Calculated properties

Task: estimate the r2SCAN-D4/SMD//B3LYP-D4 result for Si–H bond breaking in the silicon cluster model SiH$_2$(SiH$_3$)–H by the F⁻ anion and NH$_4$⁺ cation in aqueous solution (associative route in 1 M pre-associated etchant with 3 extra explicit solvent waters) (remark: this method missed its lab check).
Answer: maximum Gibbs energy rise from the reactants or any minimum to a later transition state at 25 °C 79.4 kJ/mol and log10(k$_{Eyring}$/s⁻¹) per bond at 25 °C with 1 mol/L pre-associated etchant -1.1

Q: What does r2SCAN meta-GGA give for an O atom (neighbours Ga at 1.86 Å (which has 4 O), Ga at 1.88 Å (4 O), Ga at 1.96 Å (5 O); 2.95 Å from the defect) at an O vacancy holding one H (charge -1; as H on metal; the missing O was bonded to 3 Ga; nearest metals Ga at 1.9 Å, Ga at 2.1 Å, Ga at 2.4 Å, Ga at 2.7 Å and Ga at 3.4 Å) in amorphous In-Ga-O with In:Ga = 1:2 (remark: such values missed their lab check; a learned potential made the glass; it may ionize in a larger cell; metals trap two of the electrons, and in HSE06 such forms are almost never as stable as charge +1)?
A: The nuclear quadrupole coupling constant C_Q of ¹⁷O is 6.23 MHz and the EFG tensor asymmetry is 0.65.

Q: What does HSE06 (relaxed in HSE06) give for a-InGaZnO$_4$ with interstitial O (at a site where it rests at charge 0 as a peroxide ion, with O bonded to Ga at 1.87 Å, Zn at 2.24 Å, and O bonded to Zn at 2.02 Å, Zn at 2.17 Å, In at 2.31 Å) (remark: a learned potential made the glass; not checked against measurements, and a related check on crystals missed; one site in one model)?
A: The transition level ε(-1/-2) measured down from the CBM is 1.37 eV and the transition level ε(-1/-2) measured from the VBM is 1.37 eV.

Task: estimate the PW6B95-D3(BJ)//ωB97X-D3(BJ) result for the homogeneous gas reaction in which Ir(CH$_2$CHCH$_2$)(CO)$_2$ oxidatively adds CH$_4$ to afford IrH(CH$_2$CHCH$_2$)(CH$_3$)(CO)$_2$ (remark: the same calculation in ωB97M-V missed its lab check on activation energies).
Answer: 298 K activation enthalpy for the singlet channel measured from the separated-reactant asymptote 143.1 kJ/mol

Q: What does harmonic transition-state theory on rev-vdW-DF2 give for the reaction IrO(chd)* → Ir(chd)* + O* on Ir(211) (chd: 1,3-cyclohexadiene) (remark: this method missed its lab check on barriers; an adsorbate's ring lies on the surface, and has nearly left its metal; the saddle has no imaginary mode on a rigid slab)?
A: The log10(k$_1$/s⁻¹), forward step, T = 200 °C is 9.4, the log10(k$_1$/s⁻¹), forward step, T = 300 °C is 10.0 and the log10(k$_1$/s⁻¹), forward step, T = 400 °C is 10.4.

Task: estimate the RPBE-D3//r2SCAN+rVV10 result for CO/AlN(10-10)-(OH,H) with one OH on every top Al and one H on every top N (molecular adsorbate, areal density 1.08 nm⁻²) (remark: not checked against measurements; the surface is metastable, as it has a lower form).
Answer: E$_{ad}$ (negative values indicate attraction to the surface) -0.19 eV

Task: estimate the transition-state theory on r2SCAN+rVV10 result for a single Re adatom on W(100) (remark: this method missed its lab check on barriers; the slab's magnetism may be an artefact; the prefactor is assumed, and may be tenfold off).
Answer: adatom-surface atom exchange rate per path at 25 °C 7.8e-25 s⁻¹, adatom-surface atom exchange rate per path at 100 °C 1.8e-17 s⁻¹, adatom-surface atom exchange rate per path at 250 °C 4.3e-09 s⁻¹ and adatom-surface atom exchange rate per path at 400 °C 0.00019 s⁻¹

Task: estimate the r2SCAN meta-GGA result for aluminum-doped Hf$_{0.5}$Zr$_{0.5}$O$_2$, antipolar orthorhombic phase (Pbca), 6.25% of cation sites doped, 1.56% of oxygen sites vacant as compensation (coherent with the (001) plane of the polar phase at +1% biaxial strain, in its own most stable orientation, one SQS supercell (Hf$_{15}$Zr$_{15}$Al$_2$O$_{63}$)) (remark: not checked against measurements).
Answer: calculated electronic band gap (counting any defect levels) 4.19 eV

Task: estimate the rev-vdW-DF2//r2SCAN+rVV10 result for the etch step (*Ge)GeF3 + HF(g) + H2O(g) → *GeH + GeF4(g) + H2O(g) (HF breaking the last Ge-Ge back bond, with H2O as the proton's relay; once the site has reacted with 2 HF) on hydrogen-terminated germanium (111) with one Ge-H bond per top-layer atom (lateral cell size: 1.25 nm²) (remark: not checked against measurements; may include the relief of strain in an etched pit; other bonds change too).
Answer: final-state energy relative to the separated reactants (products still adsorbed) 0.35 eV

Q: What does RPBE//r2SCAN+rVV10 give for the etch step (*O)SiF3 + CF3(g) → *O• + SiF3(CF3)(g) (CF3• breaking the last Si-O back bond, from the Si side; once the site has reacted with 2 HF) on α-cristobalite SiO2(101) with 4.9 F per nm² (1.63 nm² cell) (remark: not checked against measurements)?
A: The energy of adsorption before reaction (negative = favourable) is 0.15 eV, the reaction energy from separated reactants to separated products is 1.91 eV, the final-state energy relative to the separated reactants (products still adsorbed) is 2.03 eV and the energy required to desorb the volatile reaction product is -0.13 eV.

Task: estimate the r2SCAN meta-GGA result for near-interface V_O, SiO$_2$ on Si-strained Si$_{0.75}$Ge$_{0.25}$(001) (2.0 Å into the amorphous SiO2 from interface 1, total charge 0, reaction: Si-Si + HCl → Si-Cl + H-Si) (remark: one path at one site in one model; may include a change elsewhere in the stack; only H's modes are counted; not checked against measurements).
Answer: zero-point energy of the transition state minus that of the reactant state, with hydrogen -0.084 eV, ZPE correction to the forward barrier (D) -0.059 eV, ΔZPE of the reverse barrier with hydrogen -0.108 eV, ΔZPE‡_rev (D) -0.077 eV, ΔZPE of reaction for H 0.025 eV and zero-point vibrational energy (ZPVE) correction to the energy of reaction, deuterium case 0.017 eV

Q: What does r2SCAN meta-GGA give for the Sn$_{Hf}$–La$_{Hf}$ center in monoclinic HfO$_2$ (energetically preferred configuration in each charge state) (remark: not checked against measurements)?
A: The lowest principal value of the force dipole tensor at defect charge q = -1, Fermi level at the top of the valence band (positive when it dilates the crystal) is 13.5 eV, the middle of the three eigenvalues of the elastic dipole P, charge state q = -1, Fermi level pinned at the VBM, P > 0 for expansion is 18.6 eV and the highest principal component of the elastic dipole tensor, P$_{max}$ (charge state -1, Fermi level at the valence band maximum, positive for expansion of the host) is 31.3 eV.